DFT results

Q: What does G0W0+BSE give for tetragonal lead titanate ((110) biaxial strain, ε = -1%)?
A: The index of refraction at 589 nm (excitons included) is 2.429.
As measured, unstrained PbTiO3 (tetragonal, P4mm) has a refractive index of 2.75 (at 589 nm).

Q: What does r²SCAN give for tetragonal AgHg2InS4 (I-42m, no. 121) (under uniaxial strain of +2% in the [001] direction)?
A: The a-axis lattice constant is 5.859 Å, the cell length c is 11.83 Å, the crystallographic density Dx is 6.150 g/cm^3, the mean nearest-neighbor separation is 2.516 Å, the shortest In nearest-neighbour distance is 2.486 Å and the maximum first-shell In–neighbour separation r_max is 2.486 Å.

Q: What does HSE give for Hg3ZnS2Te2 (Amm2)?
A: The me* is 0.04 m_e.

Q: What does PET-OMAD-S (machine-learned potential) give for rhombohedral AuAg2Sn2Sb (R-3m, no. 166)?
A: The elastic stiffness constant C11 is 102.0 GPa, the elastic stiffness constant C12 is 65.50 GPa, the elastic stiffness constant C13 is 31.23 GPa, the elastic stiffness constant C33 is 184.5 GPa and the elastic stiffness constant C44 is -4.31 GPa.

Task: estimate the rSCAN result for orthorhombic HfNiGe (Pnma, no. 62) (in the unit cell of TiNiGe).
Answer: N(E) within ~0.4 eV of EF 0.316 states/eV per atom

Task: estimate the PET-OMAD-S (machine-learned potential) result for tetragonal SrInN (P4/nmm, no. 129).
Answer: V/N 20.3 Å^3/atom

Q: What does r2SCAN+D3(BJ) give for GaAl5P5As (Cm) (-2% biaxial strain in the (001) plane)?
A: The V/N is 20.1 Å^3/atom.

Q: What does r2SCAN+D3(BJ) give for Li3PTe4 (I-42m)?
A: The V/N is 28.8 Å^3/atom.

Task: estimate the r²SCAN result for orthorhombic copper zinc silicon sulfide.
Answer: ΔEf -0.70 eV/atom

Task: estimate the r2SCAN+D3(BJ)-ATM+SOC result for rhombohedral Sr2AuAl (R3m, no. 160).
Answer: V/N 35.1 Å^3/atom

Q: What does MS2 give for rhombohedral KAg2RhF6 (R-3, no. 148) (in the unit cell of RbAg2RhF6)?
A: The calculated bandgap energy is 1.95 eV.

Q: What does rVV10 give for trigonal ZrVI6 (P-31m, no. 162) (pressure: 8 GPa) (remark: not the ground state)?
A: The largest local magnetic moment (spin contribution) is 2.160 Bohr magnetons.

Q: What does r2SCAN+D4 give for monoclinic La2Bi2O4SeS (Pm, no. 6)?
A: The maximum phonon frequency at Γ (simulation cell) is 443.7 cm⁻¹ and the formation energy referenced to the P21/m phases of LaBiO2Se and LaBiO2S is 2.913 meV per atom.

Task: estimate the optB86b-vdW result for rhombohedral aluminum carbide ((10-10) biaxial strain, ε = -3%).
Answer: calculated minimum direct band gap 1.828 eV

Q: What does r²SCAN give for tetragonal ZrTiW2Si2 (P4mm, no. 99)?
A: The frequency of the lowest Γ-point optical mode (negative values denote imaginary frequencies) is 127.1 cm⁻¹.

Task: estimate the DD-r2SCANH result for rhombohedral Na4BaP2 (R-3m, no. 166) (in the unit cell of Na4RaP2).
Answer: calculated bandgap energy 1.90 eV

Task: estimate the MACE-MPA-0 (machine-learned potential) result for CdRhNiTl (F-43m) (remark: without LO-TO splitting).
Answer: ω_max(Γ) 157 cm⁻¹

Task: estimate the PET-OMAD-S (machine-learned potential) result for Mg2AgGaTe4 (I-42m) (+3% uniaxial strain along [001]) (remark: without LO-TO splitting).
Answer: ω_max(Γ) 259 cm⁻¹

Task: estimate the PET-MAD-S 1.6+D3(BJ) (machine-learned potential) result for orthorhombic GaAlAsSb (Pmc2_1, no. 26) ((100) biaxial strain, ε = -0.5%).
Answer: energy difference ΔE with respect to the unstrained lattice 0.493 meV per atom and mean in-plane normal stress in the tension-positive convention -0.636 GPa

Task: estimate the GFN1-xTB (tight binding) result for orthorhombic InB4N5 (Imm2, no. 44) (remark: doubtful: it relaxed to a cell whose proportions differ from the given one's by over 8%; without LO-TO splitting).
Answer: ω_max(Γ) 1035 cm⁻¹

Task: estimate the r²SCAN result for BeHgGe2P4 (I-4).
Answer: crystallographic density Dx 5.015 g/cm^3, mean nearest-neighbor separation 2.281 Å, a-axis lattice constant 5.433 Å, cell length c 10.74 Å and mean Hg-site bond distance (CN = 4) 2.498 Å

Task: estimate the MACE-MPA-0 (machine-learned potential) result for ZrNiGe (P-62m).
Answer: frequency of the lowest Γ-point optical mode (negative values denote imaginary frequencies) 101.2 cm⁻¹

Q: What does HSE give for Mo2PtNi (Pmm2)?
A: The frequency of the lowest Γ-point optical mode (negative values denote imaginary frequencies) is 109.8 cm⁻¹.

Q: What does r2SCAN+rVV10 give for tetragonal MoPd6Al (P4/mmm, no. 123)?
A: The ΔEf is -0.33 eV/atom.

Task: estimate the evGW0@r2SCAN result for orthorhombic Zr2TiSiO8 (C222, no. 21).
Answer: calculated minimum direct band gap 5.029 eV

Q: What does GGA-PBEsol give for Ca3STe2 (I4/mmm)?
A: The directionally averaged hole effective mass (harmonic mean) is 0.315 m_e, the arithmetic mean of the Voigt and Reuss shear moduli is 28.73 GPa, the aggregate Young's modulus Y (VRH) is 70.88 GPa, the elastic stiffness constant C11 is 79.66 GPa and the elastic stiffness constant C12 is 35.55 GPa.

Q: What does PET-OMat-S (machine-learned potential) give for hexagonal NbIrGa (P-62m, no. 189)?
A: The V/N is 15.8 Å^3/atom.

Q: What does MS1 give for trigonal RbAu3S2 (P-3m1, no. 164)?
A: The directionally averaged hole effective mass (harmonic mean) is 0.427 m_e.

Q: What does PET-OMAD-S (machine-learned potential) give for tetragonal ordered In0.75Ga0.25P (P-4m2, no. 115)?
A: The frequency of the lowest Γ-point optical mode (negative values denote imaginary frequencies) is 59.72 cm⁻¹.

Task: estimate the RS-DDH result for tetragonal ordered Cd0.5Hg0.5S (I-42d, no. 122) ((100) biaxial strain, ε∥ = +1.5%, ε⊥ = 0).
Answer: calculated bandgap energy 1.05 eV

Task: estimate the r²SCAN result for rhombohedral Zn7SeTe6 (R3m, no. 160).
Answer: directionally averaged hole effective mass (harmonic mean) 0.254 m_e

Task: estimate the HSE result for tetragonal Nb2W2CN (I-4m2, no. 119) (remark: doubtful: it includes the strain energy of another functional's geometry).
Answer: ΔEf -0.45 eV/atom